Computed values

Sb₄Te₃ in R3̄m, phosphorus on the tellurium site (3-fold site), 1 out of 12 by GGA-PBEsol => calculated occupied-unoccupied gap 0.000 eV
Si₂Se, neutral selenium antisite on the silicon site (next to 2 Se and 2 Si) in a sheet, supercell size: 24 atoms by BLYP => calculated occupied-unoccupied gap 0.120 eV
Sn₃ZrSe₈ in P1̄, chlorine on the selenium site (site 1 of 4), 1 out of 16 by LDA => calculated occupied-unoccupied gap 0.000 eV
CoBaSe₂O₈ in R3̄, nitrogen on the oxygen site (4-fold site), 1 out of 24 by HSE => calculated occupied-unoccupied gap 1.744 eV, total magnetic moment per cell 10 μB, largest single-site spin moment (m_max) 3.143 μB
AlGa₄In₃Sb₈ in Pm, lead on the indium site (site 1 of 3), 1 out of 6 by HSE => calculated occupied-unoccupied gap 0.000 eV
alpha-germanium(II) telluride, rhodium on the germanium site, 1 out of 16 by HSE => calculated occupied-unoccupied gap 0.000 eV
wurtzite ZnSe in P63mc, Fe substituting for Zn, 25% Fe by GGA-PBEsol (remark: doubtful: the moment doesn't fit the electron count, so bands are partly filled on this k-mesh) => calculated occupied-unoccupied gap 0.000 eV
gamma-gallium monoselenide in R3m, tantalum on the selenium site (site 1 of 2), 7.14% Ta doping by HSE => calculated occupied-unoccupied gap 0.841 eV, total magnetic moment per cell 1 μB, largest single-site spin moment (m_max) 0.727 μB
Ga₃In₃As₄Sb₂ in Pm, neutral indium antisite on the gallium site (site 2 of 3), supercell size: 24 atoms by MS-PBEl => calculated occupied-unoccupied gap 0.000 eV
CsVS2O8 in P-3 by HISS => calculated occupied-unoccupied gap 4.652 eV, largest single-site spin moment (m_max) 1.680 μB
Sr₂HgPBi in P2₁/m, neutral strontium vacancy defect (3-fold site), supercell size: 30 atoms by r²SCAN => calculated occupied-unoccupied gap 0.000 eV
Hg10SSeTe8 in P1, P substituting for Te (site 7 of 8), 1 in 16 by GGA-PBEsol => calculated occupied-unoccupied gap 0.000 eV
TiGe₃O₈ in P2/m, neutral germanium vacancy defect (site 1 of 2), supercell size: 48 atoms by HISS => calculated occupied-unoccupied gap 0.025 eV, largest single-site spin moment (m_max) 0.833 μB
NaCl-type cadmium(II) selenide, bromine on the selenium site, 1 out of 16 by BEEF-vdW => calculated occupied-unoccupied gap 0.000 eV
beta-V2O5 in P21/m, Sc substituting for V (4-fold site), 1 in 8 by DD-r2SCANH => calculated occupied-unoccupied gap 1.589 eV, total magnetic moment per cell 2 μB, largest single-site spin moment (m_max) 0.631 μB
SnGe5Si8 in Imm2, P substituting for Ge (site 3 of 5), 1 in 10 by GFN1-xTB (tight binding) => calculated occupied-unoccupied gap 0.000 eV
SnZrHf₂Se₈ in P3m1, bismuth on the tin site, 1 out of 4 by mBEEF (remark: doubtful: the moment doesn't fit the electron count, so bands are partly filled on this k-mesh) => calculated occupied-unoccupied gap 0.000 eV
mercury(II) telluride in P3₂21, zirconium on the mercury site, 1 out of 12 by LMBJ => calculated occupied-unoccupied gap 0.000 eV
lithium tetrahydridoborate phase III, neutral copper interstitial defect, supercell size: 48 atoms by LDA => calculated occupied-unoccupied gap 0.000 eV
keatite (silicon(IV) oxide) in P4₃2₁2, arsenic on the silicon site (site 1 of 2), 1 out of 12 by DD-PBE0 => calculated occupied-unoccupied gap 5.257 eV, total magnetic moment per cell 1 μB, largest single-site spin moment (m_max) 0.242 μB
PtHfGe in Pnma, neutral germanium vacancy defect, supercell size: 24 atoms by rSCAN => calculated occupied-unoccupied gap 0.000 eV
ZnCuAgSiTe₄ in I4̄, gallium on the silicon site, 1 out of 4 by SG4 => calculated occupied-unoccupied gap 0.000 eV
Hg4S2SeTe in I-42m, I substituting for Te, 1 in 4 by HSE => calculated occupied-unoccupied gap 0.000 eV
Al₃B₃As₄Sb₂ in P3m1, sulfur on the arsenic site (site 2 of 4), 1 out of 12 by HSE => calculated occupied-unoccupied gap 0.000 eV, total magnetic moment per cell 1 μB, largest single-site spin moment (m_max) 0.179 μB
RbErO2 in R-3m by r²SCAN => calculated occupied-unoccupied gap 0.000 eV
SnSi₁₅ in Cm, neutral silicon vacancy defect (site 11 of 15), supercell size: 48 atoms by LDA => calculated occupied-unoccupied gap 0.000 eV
Ag2GeSeTe2 in Cm, B substituting for Ge, 1 in 6 by mBEEF => calculated occupied-unoccupied gap 0.000 eV
GaAlAsSb in R3m, Pb substituting for Ga (next to 4 As), 1 in 8 by r²SCAN => calculated occupied-unoccupied gap 0.000 eV
rhombohedral BiAlO3 in R3c, P substituting for Al, 12.5% P by vdW-DF3-opt1 => calculated occupied-unoccupied gap 1.094 eV
lutetium disilicate in P2₁/c, neutral silicon vacancy defect, supercell size: 44 atoms by DD-r2SCANH => calculated occupied-unoccupied gap 5.046 eV, total magnetic moment per cell 4 μB, largest single-site spin moment (m_max) 0.778 μB
TlAuS₂ in P4/mbm by revTPSS => calculated occupied-unoccupied gap 0.020 eV
Cd5HgSeTe5 in P3m1, Zn substituting for Hg, 1 in 4 by vdW-DF3-opt2 => calculated occupied-unoccupied gap 0.073 eV